{"compound": "AgAl3As2Se2", "space_group": "P-4m2, #115", "system": "I(Se), 12.5% I-doped", "method": "DFT-HSE06", "calculated largest E_g near the Fermi energy [eV]": 1.909, "calculated energy gap between occupied and unoccupied states [eV]": 0.000}
{"compound": "MgHf3Pd12 intermetallic", "space_group": "P4/mmm, #123", "system": "neutral V(Hf) (site 2 of 2), pure-element reservoirs, 32-atom supercell", "method": "OFR2", "remark": "doubtful: it includes the strain energy of another functional's geometry", "E_form [eV]": 5.5}
{"compound": "Al2CoMn2Ni2Pt", "space_group": "P-4m2, #115", "system": "neutral Al(Pt), 32-atom supercell", "method": "optPBE-vdW", "density of states N(E) averaged over approximately E_F ± 0.4 eV [states/eV per atom]": 0.539, "spin polarisation in the vicinity of the Fermi level [%]": 1.85, "cell spin magnetic moment [Bohr magnetons]": 32.07, "maximum atom-resolved spin moment [Bohr magnetons]": 3.160}
{"compound": "scandium hafnium phosphide ScHfP2", "space_group": "R-3m, #166", "method": "SevenNet-l3i5 (machine-learned potential)", "E_form [eV per atom]": -1.4}
{"compound": "SnGe3Se3Te", "space_group": "R3m", "system": "Sb substituting for Sn, 1 in 4", "method": "DFT-r2SCAN", "cell length a [Å]": 4.050, "cell length c [Å]": 43.84, "average of the 3 shortest interatomic distances from the doping site [Å]": 2.722, "relative change in mean atomic volume [%]": 0.183}
{"compound": "Hg2Mg3SeTe4", "space_group": "Cm, #8", "method": "DFT-HSE06", "mean atomic volume [Å³ per atom]": 33}
{"compound": "hafnium titanium bismuth phosphide HfTi3Bi2P2", "space_group": "P3m1, #156", "system": "(11-20) surface plane, 3.7-Å-thick slab", "method": "PBEsol+DMFT", "maximum long-time d-shell magnetic moment in the paramagnetic phase [Bohr magnetons]": 0.284, "largest instantaneous d-shell magnetic moment [Bohr magnetons]": 1.621, "quasi-particle mass in units of the bare band mass": 1.254}
{"compound": "ClIRb", "space_group": "P-1, #2", "method": "r2SCAN+D3(BJ)-ATM", "calculated minimum direct energy gap [eV]": 2.288}
{"compound": "VIr3", "space_group": "Pm-3m", "system": "Zr substituting for V, 12.5% Zr", "method": "r2SCAN+SOC", "density of states N(E) averaged over approximately E_F ± 0.4 eV [states/eV per atom]": 0.566}
{"compound": "Cs3H2F", "space_group": "I4/mmm", "system": "(100) surface, 4.3 Å film", "method": "DFT-r2SCAN", "ionisation energy [eV]": 3.2}
{"compound": "zirconium titanium tantalum silicide ZrTiTa2Si8", "space_group": "Amm2, #38", "system": "neutral V(Ta), pure-element reservoirs, 36-atom supercell", "method": "DFT-HSE06", "remark": "doubtful: it includes the strain energy of another functional's geometry", "E_form [eV]": 1.1}
{"compound": "dizirconium silicide", "space_group": "I4/mcm, #140", "system": "Sb(Si), site fraction 1/8", "method": "vdW-DF3-opt2", "remark": "doubtful: it includes the strain energy of another functional's geometry", "substitutional energy [eV]": 0.7}
{"compound": "Mg3Y3Rh2Zn intermetallic", "space_group": "P-62m, #189", "method": "DFT-r2SCAN", "mean atomic volume [Å³ per atom]": 21}
{"compound": "alpha-pentatantalum trisilicide", "space_group": "I4/mcm, #140", "system": "Sn(Ta) (11-fold site), 10% Sn-doped", "method": "DFT (LDA)", "density of states N(E) averaged over approximately E_F ± 0.4 eV [states/eV per atom]": 0.402}
{"compound": "zirconium titanium nitride Zr4Ti3N7", "space_group": "P-1, #2", "system": "Bi(Ti) (site 2 of 2), site fraction 1/6", "method": "DFT-PBEsol", "substitutional energy [eV]": 7.8}
{"compound": "Ca2Pt7GaP3", "space_group": "F222", "system": "Sb substituting for P (4-fold site), 1 in 12", "method": "DFT-HSE06", "substitutional energy [eV]": 1.7}